| formula | symmetry | theory | result |
|---|---|---|---|
| K2PtO2 | Cmc21 | r2SCAN meta-GGA | electron density of states mass 9.5 m_e; effective density of conduction states at 300 K 7.3e+20 per cm³; distance to the next conduction band 0.00 eV; hole mass 2.4 m_e; hole density of states mass 7.3 m_e; effective density of valence states at 300 K 4.9e+20 per cm³ |
| PdFeHf4 | P4/mcc, no. 124 | r2SCAN meta-GGA | mean Bader basin volume (Hf) 17.9 Å³; mean Bader basin volume (Fe) 19.5 Å³; mean Bader basin volume (Pd) 22.4 Å³ |
| Sn5Y8Sb | I-4, no. 82 | r2SCAN meta-GGA | mean Bader charge (Y) 1.55 e; mean Bader charge (Sn) -2.10 e; mean Bader charge (Sb) -1.93 e |
| Pa2CoS6 | P2_1/c, no. 14 | r2SCAN meta-GGA | field gradient Vzz (Co) 2.63 ×10²¹ V/m²; field gradient's asymmetry (Co) 0.15; quadrupole coupling size (Co) 26.8 MHz; highest NQR line (Co) 5.72 MHz |